Calculated properties

BiMgZnInO$_{6}$ (R3)
functional: hybrid DFT (HSE06)
remark: or more
smallest HSE06-calculated vertical energy difference between the electron band and the next band near the CB edge: 3 eV

Cu(111) (Fm-3m) on top of HgF$_{2}$(111) (Fm-3m)
functional: r2SCAN+rVV10
remark: this method failed a lab check: work of separation
interfacial work of separation: 1.81 J m-2

AgCoO$_{2}$(0001) (P6$_{3}$/mmc) on a BN(0001) (P6$_{3}$/mmc) substrate
functional: r2SCAN+rVV10 with HSE06 band edges
valence-band offset (AgCoO$_{2}$ minus BN): 2.83 eV
conduction-band offset (AgCoO$_{2}$ minus BN): 0.113 eV

ZnF$_{2}$(101) (P4$_{2}$/mnm) on top of Te$_{2}$SO$_{7}$(010) (Pmn2$_{1}$), lattice match 3
functional: r2SCAN+rVV10
interfacial work of separation: 0.288 J m-2
shortest interatomic distance across the interface: 2.15 Å
interface dipole: 0.743 eV

NdCd(110) (Pm-3m) on top of NaCl(100) (Fm-3m), lattice match 2
functional: r2SCAN+rVV10
shortest interatomic distance across the interface: 3.16 Å
interface dipole: 1.24 eV

SrS(100) (Fm-3m) on a FeAs$_{2}$(101) (Pnnm) substrate
functional: r2SCAN+rVV10 with HSE06 band edges
valence-band offset (SrS minus FeAs$_{2}$): -1.29 eV
conduction-band offset (SrS minus FeAs$_{2}$): 0.802 eV

MnB(114) surface (I4$_{1}$/amd)
functional: DFT (r2SCAN)
WF: 4.56 eV

La$_{5}$P$_{4}$Br (I4/m)
functional: r2SCAN+rVV10
formation energy: -1.86 eV atom⁻¹

Fm-3m NaBr(100) on P-62m SrP(10-10)
functional: r2SCAN+rVV10
interfacial work of separation: 0.599 J m-2
shortest interatomic distance across the interface: 2.74 Å
interface dipole: -0.426 eV

W$_{6}$RuC$_{7}$ (R3m)
functional: DFT (r2SCAN)
density: 14.47 g/cc
E$_{compound}$ − E$_{competing}$ phases: 188 meV atom⁻¹
cohesive energy per atom: 7.64 eV atom⁻¹
DOS at the Fermi level: 0.25 per eV per atom

ZrB$_{12}$(100) (Fm-3m) on top of ZrO$_{2}$(001) (P4$_{2}$/nmc)
functional: r2SCAN+rVV10
remark: this method failed a lab check: work of separation
interfacial work of separation: 2.29 J m-2

Pt(110) (Fm-3m) on top of BaTiO$_{3}$(110) (P4mm), lattice match 2
functional: r2SCAN+rVV10
shortest interatomic distance across the interface: 1.99 Å
interface dipole: 1.07 eV